An ordered monolayer of the thiol C2H6S (R-SH → RS* + ½ H2, R = ethyl) on pristine Al(111) (3.63 molecules/nm², 1 per cell) was studied in optB88-vdW on rev-vdW-DF2 geometries (remark: not checked against measurements; noisy by about 0.05 eV), where its substrate work function before coating equals 4.23 eV.
Within optB88-vdW on rev-vdW-DF2 geometries, an ordered monolayer of the amine C10H6F17N (R-NH2 → RNH2*, R = 1H,1H,2H,2H-perfluorodecyl) on pristine Pt(111) (3 molecules/nm², 1 per cell) (remark: not checked against measurements; noisy by about 0.05 eV) is found to have a substrate work function before coating of 5.99 eV.
Within optB88-vdW on rev-vdW-DF2 geometries, an ordered monolayer of the thiol C4H10S (R-SH → RS* + ½ H2, R = butyl) on pristine Cu(110) (5.58 molecules/nm², 1 per cell) (remark: not checked against measurements; noisy by about 0.05 eV) is found to have a substrate work function before coating of 4.74 eV.
An ordered monolayer of the alcohol C12H26O (R-OH → RO* + ½ H2, R = dodecyl) on pristine Ir(111) (3.93 molecules/nm², 1 per cell) was studied in rev-vdW-DF2 (remark: not checked against measurements), where its substrate work function before coating equals 5.78 eV.